compound & space group & system & method & mean distance from C to 3 Al neighbours (for the defect's C) [Å] \\
\hline
wurtzite AlN & P6_3mc, No. 186 & S_N-C_N associate, charge +1, Cs symmetry & RPBE at r2SCAN's lattice & 1.928 \\